Computed values

LDA run on bilayer of H-WSTe (S-W-Te from the bottom) in AbA CbC stacking, sites lettered from the bottom, anions in capitals (remark: not checked against measurements) finished: total energy minus that of the AbA BaB stacking sequence = 41.95 meV per unit cell, interlayer separation measured between the facing planes of atoms = 3.289 Å, electrostatic potential step Δφ across the slab (vacuum above minus below) = 2440.5 mV, interlayer shear mode frequency in the rigid-layer approximation = 9.1 cm^-1, rigid-layer LBM frequency = 22.2 cm^-1
rev-vdW-DF2 run on bilayer of H-MoSTe (S-Mo-Te from the bottom) midway between AbA BaB and AbA CbC stacking, sites lettered from the bottom, anions in capitals (remark: not checked against measurements; rough, as the gap is nearly or fully closed; sensitive to the choice of valence shells) finished: total energy minus that of the AbA BaB stacking sequence = 27.67 meV per unit cell, interlayer separation measured between the facing planes of atoms = 3.344 Å